DFT results

With r2SCAN, we obtain for Ga2Ni2Mn in P-3m1 an unscreened intraband plasma energy of 5.73 eV, a lowest of the three principal unscreened plasma energies of 5.54 eV, an energy of the lowest-lying plasmon of 15.01 eV, a localised surface plasmon Q factor (−ε1/ε2) for 633 nm light of 0.16, an αs (opaque sample) of 41 % and a visible light transmittance of a 10 nm film of 36 %. Calculations on CdCoY2C in P4/mmm with r2SCAN yield an unscreened intraband plasma energy of 3.00 eV, a lowest of the three principal unscreened plasma energies of 2.80 eV, an energy of the lowest-lying plasmon of 14.19 eV, an αs (opaque sample) of 49 %, a visible light transmittance of a 10 nm film of 27 % and a hyperbolic bandwidth of 0.00 eV. With r2SCAN, we obtain for In3Pd12Y in P4/mmm an unscreened intraband plasma energy of 3.92 eV, a lowest of the three principal unscreened plasma energies of 3.14 eV, a localised surface plasmon Q factor (−ε1/ε2) for 633 nm light of 0.04, an αs (opaque sample) of 39 %, a visible light transmittance of a 10 nm film of 19 % and a hyperbolic bandwidth of 0.00 eV. Calculations on RhB in P63/mmc with r2SCAN yield an unscreened intraband plasma energy of 4.82 eV, a lowest of the three principal unscreened plasma energies of 4.57 eV, an energy of the lowest-lying plasmon of 22.55 eV, an onset of interband transitions of 0.76 eV, an αs (opaque sample) of 52 % and a visible light transmittance of a 10 nm film of 33 %. Calculations on ZnPt6Ba2P in R-3m with r2SCAN yield an unscreened intraband plasma energy of 2.78 eV, a lowest of the three principal unscreened plasma energies of 1.53 eV, an energy of the lowest-lying plasmon of 20.64 eV, an αs (opaque sample) of 48 %, a visible light transmittance of a 10 nm film of 25 % and a hyperbolic bandwidth of 0.00 eV. With r2SCAN, we obtain for ZnTi6Sb2 in P-62m an unscreened intraband plasma energy of 2.30 eV, a lowest of the three principal unscreened plasma energies of 1.37 eV, an energy of the lowest-lying plasmon of 16.97 eV, a localised surface plasmon Q factor (−ε1/ε2) for 633 nm light of 0.08, an αs (opaque sample) of 45 % and a visible light transmittance of a 10 nm film of 26 %. With r2SCAN, we obtain for BaPtCuSb2 in P4/nmm an unscreened intraband plasma energy of 3.96 eV, a lowest of the three principal unscreened plasma energies of 2.57 eV, an energy of the lowest-lying plasmon of 12.46 eV, an αs (opaque sample) of 49 %, a visible light transmittance of a 10 nm film of 43 % and a hyperbolic bandwidth of 0.00 eV. With r2SCAN, we obtain for V2Nb in P6_3/mmc an unscreened intraband plasma energy of 2.62 eV, a lowest of the three principal unscreened plasma energies of 2.54 eV, an energy of the lowest-lying plasmon of 10.17 eV, an αs (opaque sample) of 36 %, a visible light transmittance of a 10 nm film of 11 % and a hyperbolic bandwidth of 0.00 eV. Calculations on CaCu2In3 in Cmcm with r2SCAN yield an unscreened intraband plasma energy of 2.99 eV, a lowest of the three principal unscreened plasma energies of 2.48 eV, an energy of the lowest-lying plasmon of 11.51 eV, a localised surface plasmon Q factor (−ε1/ε2) for 633 nm light of 0.19, an αs (opaque sample) of 36 % and a visible light transmittance of a 10 nm film of 13 %. With r2SCAN, we obtain for RhRuLa2B2N2 in P-4m2 an unscreened intraband plasma energy of 4.18 eV, a lowest of the three principal unscreened plasma energies of 2.40 eV, an energy of the lowest-lying plasmon of 12.44 eV, an αs (opaque sample) of 49 %, a visible light transmittance of a 10 nm film of 34 % and a hyperbolic bandwidth of 0.00 eV. Calculations on Co6Zr2C in Fm-3m with r2SCAN yield an unscreened intraband plasma energy of 2.46 eV, an energy of the lowest-lying plasmon of 11.53 eV, an αs (opaque sample) of 43 %, a visible light transmittance of a 10 nm film of 14 % and a mean imaginary part of the interband dielectric function from 800 to 2500 nm of 30. With r2SCAN, we obtain for ZnPtPdMg in F-43m an unscreened intraband plasma energy of 6.95 eV, an energy of the lowest-lying plasmon of 15.49 eV, a localised surface plasmon Q factor (−ε1/ε2) for 633 nm light of 0.76, an αs (opaque sample) of 29 %, a visible light transmittance of a 10 nm film of 36 % and a mean imaginary part of the interband dielectric function from 800 to 2500 nm of 25. With r2SCAN, we obtain for HfZr6Bi2 in P-62m an unscreened intraband plasma energy of 1.57 eV, a lowest of the three principal unscreened plasma energies of 1.45 eV, an energy of the lowest-lying plasmon of 16.62 eV, a localised surface plasmon Q factor (−ε1/ε2) for 633 nm light of 0.10, an αs (opaque sample) of 43 % and a visible light transmittance of a 10 nm film of 24 %. Calculations on Al2ZnIr3 in P4/mmm with r2SCAN yield an unscreened intraband plasma energy of 5.97 eV, a lowest of the three principal unscreened plasma energies of 5.44 eV, an αs (opaque sample) of 44 %, a visible light transmittance of a 10 nm film of 33 % and a mean imaginary part of the interband dielectric function from 800 to 2500 nm of 15. Calculations on SnPdP in P2_1/c with r2SCAN yield an unscreened intraband plasma energy of 2.11 eV, a lowest of the three principal unscreened plasma energies of 1.49 eV, an energy of the lowest-lying plasmon of 17.26 eV, an αs (opaque sample) of 46 %, a visible light transmittance of a 10 nm film of 16 % and a hyperbolic bandwidth of 0.00 eV. With r2SCAN, we obtain for BaNiIrGa in R3m an unscreened intraband plasma energy of 2.49 eV, a lowest of the three principal unscreened plasma energies of 1.09 eV, an energy of the lowest-lying plasmon of 10.74 eV, a localised surface plasmon Q factor (−ε1/ε2) for 633 nm light of 0.21, an αs (opaque sample) of 44 % and a visible light transmittance of a 10 nm film of 34 %. With r2SCAN, we obtain for MnB2 in Immm an unscreened intraband plasma energy of 2.17 eV, a lowest of the three principal unscreened plasma energies of 1.99 eV, an αs (opaque sample) of 51 %, a visible light transmittance of a 10 nm film of 21 %, a hyperbolic bandwidth of 0.00 eV and a mean imaginary part of the interband dielectric function from 800 to 2500 nm of 22. With r2SCAN, we obtain for PtIrLa in P-6m2 an unscreened intraband plasma energy of 1.54 eV, a lowest of the three principal unscreened plasma energies of 1.49 eV, an energy of the lowest-lying plasmon of 12.06 eV, an αs (opaque sample) of 44 %, a visible light transmittance of a 10 nm film of 14 % and a hyperbolic bandwidth of 0.00 eV. With r2SCAN, we obtain for Ba2Rh5Ge4 in Fmmm an unscreened intraband plasma energy of 3.09 eV, a lowest of the three principal unscreened plasma energies of 1.92 eV, an energy of the lowest-lying plasmon of 12.01 eV, an αs (opaque sample) of 47 %, a visible light transmittance of a 10 nm film of 36 % and a hyperbolic bandwidth of 0.00 eV. With r2SCAN, we obtain for GaZn3Hf2 in Pmm2 an unscreened intraband plasma energy of 4.00 eV, a lowest of the three principal unscreened plasma energies of 3.48 eV, an energy of the lowest-lying plasmon of 15.92 eV, an αs (opaque sample) of 48 %, a visible light transmittance of a 10 nm film of 28 % and a hyperbolic bandwidth of 0.00 eV. With r2SCAN, we obtain for AlPdNiZr in P-3m1 an unscreened intraband plasma energy of 4.23 eV, a lowest of the three principal unscreened plasma energies of 3.35 eV, an energy of the lowest-lying plasmon of 14.34 eV, an αs (opaque sample) of 47 %, a visible light transmittance of a 10 nm film of 28 % and a hyperbolic bandwidth of 0.00 eV. With r2SCAN, we obtain for CrNi2Pd in P4/mmm an unscreened intraband plasma energy of 3.96 eV, a lowest of the three principal unscreened plasma energies of 3.02 eV, a localised surface plasmon Q factor (−ε1/ε2) for 633 nm light of 0.39, an αs (opaque sample) of 30 %, a visible light transmittance of a 10 nm film of 16 % and a hyperbolic bandwidth of 0.00 eV. With r2SCAN, we obtain for Zn2PtLa in Cmcm an unscreened intraband plasma energy of 3.93 eV, a lowest of the three principal unscreened plasma energies of 3.04 eV, an energy of the lowest-lying plasmon of 12.88 eV, an αs (opaque sample) of 42 %, a visible light transmittance of a 10 nm film of 22 % and a hyperbolic bandwidth of 0.00 eV. Calculations on Bi2La4SbSe in P2/m with r2SCAN+rVV10 yield an unscreened intraband plasma energy of 3.01 eV, an energy of the lowest-lying plasmon of 0.84 eV, a transparency bandwidth above the plasmon resonance of 0.24 eV, an αs (opaque sample) of 64 %, a visible light transmittance of a 10 nm film of 41 % and a hyperbolic bandwidth of 0.00 eV.